Calculated properties

According to HSE06, Sr_Hf–V_O in HfZrO4 (Pc) (ordered alloy, ground-state structure in each charge state) (remark: not checked against measurements) has a formation energy change ΔE_form of the defect in charge state 0 for a -1.5% hydrostatic change in cell volume of 185 meV, a formation energy change ΔE_form of the defect in charge state 0 for a +1.5% hydrostatic change in cell volume of -189 meV, a ΔE_form (-2% biaxial strain, (001) plane, q = 0) of 181 meV, a ΔE_form (+2% biaxial strain, (001) plane, q = 0) of -249 meV, a ΔE^f (q = 0, σ ∥ [100], ε = -1%) of 53 meV and a ΔE^f (q = 0, σ ∥ [100], ε = +1%) of -59 meV.
At the r²SCAN+rVV10//rev-vdW-DF2 level, the dissociation of adsorbed SiH3CH3 into adsorbed CH3 and SiH3 on Si-terminated NiSi2(111) with 15.6 preadsorbed Ni atoms per nm² (1.15 nm² surface supercell) (remark: the same calculation in rev-vdW-DF2 missed its lab check on clean surfaces' barriers; it binds differently on the clean surface) shows a change in apparent activation energy relative to the clean surface, both measured from the gas phase of -2.50 eV.
According to HSE06 on r²SCAN geometries, an In atom (bonded to 5 O; 3.57 Å from the defect) at an O vacancy holding one H (charge +1; as H on metal; the missing O was bonded to 2 In and 1 Ga; nearest metals Ga at 2.0 Å, In at 2.1 Å, In at 2.2 Å, In at 3.4 Å and In at 3.6 Å) in amorphous ternary oxide containing indium and gallium in a mole ratio of 2 to 1 (remark: such values missed their lab check, which had only other elements; a learned potential made the glass; includes a lasting rearrangement of the glass) has a ¹¹⁵In nuclear quadrupole coupling constant (C_Q) of -287 MHz.
According to binary-encounter-Bethe (BEB) theory on G0W0 levels//ωB97X-D3(BJ), gaseous Sc(OEt)3 (name: triethoxoscandium) (remark: not checked against measurements) has a total electron impact ionisation cross-section at 70 eV of 27.3 Å², a total electron impact ionisation cross-section at 100 eV of 27.0 Å², a total electron impact ionisation cross-section at 200 eV of 21.8 Å², a total electron impact ionisation cross-section at 500 eV of 13.0 Å² and a total electron impact ionisation cross-section at 1000 eV of 7.95 Å².
At the HISS level, a dangling bond on a Si atom bonded to three N, with F added, near the interface of Si3N4 on GaN(1-100) (5.0 angstroms inside the Si3N4 (amorphous) from interface 2) (remark: one site in one model; the site was built around H, so may be tight; a lower structure may be missing; not checked against measurements) shows an energy required to remove the F atom to a free neutral atom at fixed defect charge 0 of 6.39 eV, a binding energy with respect to free atomic fluorine (positive if favorable) for a Fermi level at the GaN valence band edge of 2.51 eV, a F binding energy relative to the gas-phase atom (positive when bound, EF midway between the VBM and CBM of GaN) of 4.54 eV and a F binding energy relative to the gas-phase atom (positive when bound, electron chemical potential at the GaN CBM) of 6.16 eV.
At the r²SCAN-D4/SMD//B3LYP-D4 with no outer waters level, the aqueous conversion of [Mo(C6H6O7)(OH)2(H2O)] (distorted octahedral, triplet, ligand bound by 1 alcohol OH and 2 carboxyl O, protonated at carboxyl O and coordinated alcohol O) to [MoO(C6H6O7)(H2O)2] (octahedral, singlet, ligand bound by 1 alcohol O and 2 carboxyl O, protonated at carboxyl O ×2) (balanced by liquid water; ligand, in any protonation state: citrate) (remark: not checked against measurements) shows a standard ΔG at 25 °C of 32.1 kJ mol⁻¹.
According to r²SCAN on r²SCAN+rVV10 geometries, an N atom (in C6H18N3Zr; bonded to 2 C and Zr; one of 2 alike) of the adsorbed product of the step Zr(NMe2)4 → Zr(NMe2)3* + NMe2* on clean Ge(100)-p(2×2) surface with asymmetric dimers (coverage 0.78 × 10¹⁴ cm⁻²) (remark: the product may have lower forms) has a net Bader charge of the nitrogen atom in the ground state of -1.29 e, a Bader charge on core-ionised N, counting the hole's positive charge of -1.21 e, a Bader electrons gained by the adsorbate upon core-hole creation (overestimates the charge transfer) of 0.36 and a range of initial-state N 1s core-level shifts among like atoms (max − min) of 0.10 eV.
According to harmonic transition-state theory on rev-vdW-DF2, the reaction Ti(N(CH3)2)2Cl2* + H* → Ti(N(CH3)2)2Cl* + HCl* on Si/Ti-terminated Ti5Si3(0001) (remark: this method missed its lab check on barriers; the program warned about an electronic state; the path's real top is probably higher; probably too high; only an estimate, as no saddle converged) has a 200 °C forward rate constant per site at unit coverages, log10(k/s⁻¹) of -14.5, a 300 °C forward rate constant per site at unit coverages, log10(k/s⁻¹) of -9.1, a 400 °C forward rate constant per site at unit coverages, log10(k/s⁻¹) of -5.3 and a log10 of the reverse rate constant in s⁻¹ at 300 °C, per site at unit coverages of 9.0.
According to ωB97M-V/SMD//B3LYP-D4, the first transition state in the aqueous cleavage of the Si-Si bond of Si(SiH3)2(OH)-SiH3 (a cluster model of silicon) by OH⁻ (4 further explicit waters, etchant at 1 mol/L, associative path; at this point: Si-O forms and H transfer) has a Wiberg bond index of the Si–Si bond to the leaving group of 0.96, an IAO net charge q(Si) of the central atom of 0.52 e, an IAO charge on the leaving Si of 0.36 e and a forming-bond Si–O Wiberg index of 0.09.
According to HSE06 ΔSCF on r²SCAN+rVV10 geometries, an O atom (bonded to C, and to Hf of the surface) of intact adsorbed HCOOH on chlorine-terminated monoclinic HfO2(-111) (2.3 terminal Cl/nm², 6.9 bridging Cl/nm²) (coverage 0.76 × 10¹⁴ cm⁻²) (remark: not checked against measurements) has a chemical shift ΔEb of the oxygen 1s binding energy relative to oxygen bonded to carbon in HCOOH vapour of 0.08 eV.
According to RPBE//r²SCAN+rVV10, the reaction O-WCl4* + H2O2 → O-WCl3(OOH)* + HCl (co-reactant's ligand exchange; following O-H* + WCl5 → O-WCl4* + HCl; the grafted W is bonded to one O and one OH of the surface) on α-cristobalite SiO2(101) with 4.9 single silanols per nm² (1.63 nm² cell) (remark: r2SCAN+rVV10 missed its lab check on barriers; a lower path may exist; the saddle may be that of another motion) has an activation energy with respect to the adsorbed reactant of 0.70 eV, a transition-state energy relative to the separated reactants of -0.06 eV, a reverse activation barrier, largest minimum-to-saddle rise of 0.41 eV and an overall reaction barrier, maximum energy rise from any state to a subsequent state, including product desorption of 0.70 eV.
According to DD-PBE0 on HSE06 geometries, C_O–Y_Al in α-Al2O3 (R-3c) (charge +1, spin 1/2, about C1 symmetry, nucleus: Al with 5 O at 1.84 to 1.99 Å and 1 C at 1.98 Å, 1.98 Å from the atom with the most spin) (remark: a lower, rearranged state exists) has a ²⁷Al quadrupolar coupling constant of -10.6 MHz and an integrated spin magnetization in the atom's Voronoi volume of 0.000 electrons.
According to a mean-field microkinetic model on optB88-vdW//rev-vdW-DF2 (worse than guessing on published processes), thermal ALD of Ir on Ir(100) from Ir(C2H4)2(acac), then H2 (doses: 10 Pa for 2 s then 100 Pa for 10 s, with 5 s purges, acac: acetylacetonate) (remark: this model missed its lab check; depends on steps whose barriers are unknown; the precursor already loosens a ligand as it lands; the model has no sink for the precursor's carbon, so any that stays limits growth; no growth of Ir, with solid C favoured; that may be false, as this functional puts deposition too far uphill) has a net Ir growth per cycle at 100 °C of 0.021 atoms/nm².
According to r2SCAN, an H atom (of a hydroxyl; nearest O at 0.973 and 2.10 Å; its O has Ga at 1.86 Å (which has 4 O), Zn at 1.95 Å (4 O)) at interstitial H (charge +1; as a hydroxyl; nearest metals Ga at 2.4 Å, Zn at 2.6 Å, Zn at 2.9 Å, Ga at 3.2 Å and Zn at 3.2 Å) in amorphous ternary oxide containing gallium and zinc in a mole ratio of 1 to 1 (remark: such values missed their lab check, which had only other elements; a learned potential made the glass; includes a lasting rearrangement of the glass) has a ²H quadrupole coupling constant C_Q of 0.271 MHz and an EFG asymmetry parameter η of 0.09.
According to r²SCAN+rVV10, a C atom (in C2H8N, which has no bond to the surface; bonded to 3 H and N; one of 2 alike) of reacted HNMe2 (turned into C2H8N (with H from the slab, with no bond to the surface)) on AlN(0001), with OH on three in four of the top Al atoms and H2O on the rest (coverage 1.00 per nm²) (remark: the slab has an unscreened polarization field; the surface is metastable, as it has a lower form; other products may be lower) has a C–H bond length of 1.09 angstrom, a C–N bond length of 1.47 angstrom and a vertical position with respect to the top non-H surface atom prior to adsorption of 2.6 angstrom.
At the r²SCAN+rVV10 level, a substrate-free ZrO2 film 2 cation layers thick, cut parallel to the (110) plane of the tetragonal P42/nmc crystal (orientation given for a 3.6 × 3.6 × 5.2 Å bulk cell, uncapped film at its equilibrium in-plane lattice constants, areas referred to the as-cut film) (remark: not checked against measurements; the film left that phase as it relaxed, and what it became depends on the search; the k-mesh can miss a band edge) shows a two-surface average ionization energy (IE) of 8.58 eV, an electron affinity χ (two-surface average) of 3.50 eV and a calculated band gap (counting any surface states) of 5.08 eV.
According to r2SCAN, an O atom (bonded to 3 In and 1 Zn; 3.29 Å from the defect) at an O vacancy holding one H (charge +1; as H on metal; the missing O was bonded to 3 In; nearest metals In at 2.1 Å, In at 2.2 Å, In at 2.2 Å, In at 3.0 Å and In at 3.5 Å) in a-In–Ga–Zn–O with cation ratio In:Ga:Zn = 4:1:1 (remark: such values missed their lab check; a learned potential made the glass) has a nuclear quadrupole coupling constant C_Q of ¹⁷O of -2.86 MHz and an EFG asymmetry parameter η of 0.32.
According to LAK with a full core hole on r²SCAN geometries, an O atom (neighbours Zn at 1.98 Å (which has 4 O), Zn at 2.01 Å (4 O), Zn at 2.02 Å (4 O), Zn at 2.14 Å (4 O), Zn at 2.24 Å (4 O); 2.37 Å from the defect) at an O vacancy (charge +2; the missing O was bonded to 4 Zn; nearest metals Zn at 1.7 Å, Zn at 2.4 Å, Zn at 2.7 Å, Zn at 2.9 Å and In at 3.1 Å) in amorphous ternary oxide containing indium and zinc in a mole ratio of 1 to 5 (remark: such values missed their lab check; a learned potential made the glass; includes a lasting rearrangement of the glass) has an O K-edge onset energy relative to that of the same atom in the defect-free cell of -0.16 eV and a shift of the intensity-weighted mean energy of the O K-edge absorption vs. the same atom with the defect absent of -0.80 eV.
At the DD-PBE0 level, V_O in amorphous In-Mg-Zn-O (In:Mg:Zn = 3:1:2 at. ratio) (Fermi energy at EC, chemical potential set by ½O2) (remark: a learned potential made the glass; not checked against measurements; some of its traps are shallow in r2SCAN, and may ionise in a larger cell) shows a standard deviation of the formation energy over sites, charge state 0 of 0.44 eV.
At the HSE06 on r²SCAN geometries level, an extra Co atom in amorphous ZrSiO4 (charge +1, Fermi level at mid-gap, mean over cells' lowest sites) (remark: not checked against measurements; a learned potential made the glass) shows a solution energy (atomic Co reference) of -3.36 eV.
According to HSE06, Li_Mg–Li_Mg in cubic MgO (Fm-3m) (charge 0, spin 1, about D2h symmetry, nucleus: Mg with 6 O at 2.04 to 2.12 Å, 2.1 Å from the atom with the most spin, mean of 4 alike) (remark: HSE06, which gave the structure, may spread the hole too far; the isotropic part lacks core polarization) has an isotropic HFCC of magnesium-25 of 2.09 MHz and a ²⁵Mg axial hyperfine parameter b (A∥ = a + 2b) of -0.30 MHz.
According to HSE06 on r²SCAN geometries, GaAlAs2 (space group P-4m2) with 12.5% of the Al atoms replaced by Si (1.4×10²¹ cm⁻³) (ordered alloy, periodically repeated neutral dopants, lattice constants fixed at the undoped r2SCAN values, no SOC) (remark: not checked against measurements; the sampled k-points may miss some valleys) has an electron Fermi energy referenced to the conduction band edge of 0.457 eV.
At the r²SCAN+rVV10 level, a free-standing (11-20) film of 9 cation layers cut from hexagonal (P-3m1) La2O3 (indexed on a 3.9 × 3.9 × 6.1 Å cell, bare) (remark: not checked against measurements) shows a tensile (+) or compressive (−) surface stress along the cell's 6.08 Å axis of -0.25 N/m, an in-plane surface stress normal to the 6.08 Å lattice vector (positive = tensile) of 1.54 N/m and an absolute shear surface stress along the 6.08 Å lattice vector of 1.07 N/m.
At the r²SCAN-D4/SMD//B3LYP-D4 level, the cleavage by aqueous HCl of the Ti–N bond in a Ti(OH)3-NH2 cluster modeling the oxidized surface of titanium nitride (3 extra explicit H2O, [preassociated etchant] = 1 M, via initial coordination of the entering group to the metal) (remark: this method missed its lab check; includes the metal's uptake of water; the metal may hold too few waters) shows an activation free energy from the separated reactants to the first transition state (Ti–Cl bond formation) at 25 °C of -33.2 kJ mol⁻¹, a Gibbs free energy of the intermediate (bond intact, new non-water ligand on the metal) relative to the separated reactants at 25 °C of -39.4 kJ mol⁻¹ and a Gibbs energy at 25 °C of the second transition state, where the titanium–nitrogen bond breaks, referenced to infinitely separated reactants of -7.9 kJ mol⁻¹.
At the RPBE level, Cu solute at the Σ11 (113)/[1-10] symmetrical tilt grain boundary of bcc Mo (1 solute atom per 0.99 nm²) (remark: only its sign in r2SCAN was checked against measurements) shows a Rice-Wang change in work of separation per solute atom, solute at its most stable site on either fracture surface (negative if embrittling) of -0.58 eV.
At the ωB97M-V/SMD//B3LYP-D4 with 12 explicit outer waters plus a DLPNO-CCSD(T) correction found without them level, the aqueous equilibrium [Ag(C3H4N2)(OH)] + C3H3N2⁻ ⇌ [Ag(C3H3N2)2]⁻ + H2O (ligand, in any protonation state: pyrazole) (remark: the same calculation in ωB97M-V/SMD missed its lab check; the method's mean absolute error on like measurements is 2.3 log units) shows a log10 of the association constant at 25 °C of 7.2.
According to r²SCAN+rVV10//rev-vdW-DF2, the dissociation of adsorbed Co(CH2CHCH2)(CO)3 into adsorbed Co(CO)3 and CH2CHCH2 on Si-terminated CoSi2(111) with 6.1 preadsorbed Co atoms per nm² (1.49 nm² surface supercell) (remark: the same calculation in rev-vdW-DF2 missed its lab check on clean surfaces' barriers; a bond is so stretched that an adsorbate may be little more than its pieces; may include the slab's own magnetism; the barrier may be far too high, as the path may not begin at the reactant's lowest pose; a lower path, on which other bonds change too, may exist; only an estimate, as no saddle converged) has an activation energy from the adsorbed reactant of 1.31 eV.
At the harmonic transition-state theory on rev-vdW-DF2 level, the reaction WOF4* → WF4* + O* on Si-terminated tetragonal WSi2(112) precovered with 6.4 Cl per nm² (1.24 nm² cell) (remark: this method missed its lab check on clean surfaces' barriers; the layer has a lower arrangement that the search missed; the saddle has no imaginary mode on a rigid slab; the surface itself rearranges; may include a further rebuilding of the surface; may be too fast, as any rise to the separated fragments isn't counted) shows a log10 of the reactive sticking coefficient at 300 °C, neglecting site blocking by the layer of -17.3.
According to r2SCAN, Fe_Si in cubic Ni3Si (Pm-3m) has a partial charge on iron from Bader analysis of 0.57 e, a magnetic moment on the Fe atom of 3.19 μ_B, a trace of the relaxation volume tensor of 2.2 Å³ and a minimum Fe-Ni distance of 2.47 angstrom.
According to LAK on r²SCAN+rVV10 geometries, 2H-WSe2 (P63/mmc) substitutionally doped with manganese to 6.7×10²⁰ cm⁻³ (4.17% of the tungsten sites) (bulk layered crystal, periodic neutral dopants, undoped r2SCAN+rVV10 lattice, site symmetry mm2, no SOC) (remark: not checked against measurements; another form is close in energy, and other methods may prefer it) has a folding-corrected conduction band slope dE/dk relative to the undoped band's, at the energy one electron per dopant would fill up to of 0.99, a Bloch spectral weight of the unfolded CB where EF would lie if each dopant donated one electron of 83 %, a Mn contribution to the conduction band at the energy reached by filling it with one electron per dopant of 2.6 % and a site-projected conduction-band weight (replaced atom, before doping, at the level reached with one electron per dopant) of 3.2 %.
At the LDA level, a bilayer of GaSe-type Ga2SSe (Se-Ga-Ga-S from the bottom) on GaS in AbbA AbbA stacking (stacking written from the bottom layer up, anion sites capitalized, lattice mismatch fully accommodated by strain) (remark: not checked against measurements) shows an E − E(AbbA BccB) of 49.07 meV per unit cell, a d_int (distance between the layers' facing atomic planes) of 3.779 angstrom and an out-of-plane potential difference (top minus bottom, in vacuum) of -228.7 mV.
According to r²SCAN+rVV10, a cluster of 4 Sn atoms on a MoSe2 monolayer (lowest-energy structure lying parallel to the surface) (remark: the flat form isn't level) has a shortest Sn-Sn bond length in the cluster of 2.81 angstrom, a shortest bond length to surface Se of 2.89 angstrom, a total Bader charge of the cluster of 0.21 e, a net spin magnetization of the cluster by Hirshfeld partitioning of 0.0 μ_B and an energy to detach the cluster from the support with its shape held frozen (positive if bound) of 0.98 eV.